DFT results

Within HSE06, a neutral sodium-site vacancy in ordered Cs1.5Na1.5As [#166] (32 atoms/cell) is found to have a total magnetic moment per cell of 1 μB and a largest atomic spin magnetic moment of 0.337 μB.

A neutral aluminum-site vacancy in antiperovskite Sm3AlC (40 atoms/cell) was studied in HSE06 (remark: doubtful), where its total magnetic moment per cell equals 123.4 μB.

Sb substituting for Mg in Ca2MgS3 [P-3m1] (1 in 4) was studied in PBEsol+D3(BJ) (remark: doubtful: the moment doesn't fit the electron count, so bands are partly filled on this k-mesh), where its total magnetic moment per cell equals 0.610 μB and its largest atomic spin magnetic moment equals 0.115 μB.

A neutral Zr vacancy (8-fold site) in Zr3SiO8 [I-42m] (24-atom cell) was studied in LAK, where its total magnetic moment per cell equals 4 μB and its largest atomic spin magnetic moment equals 0.488 μB.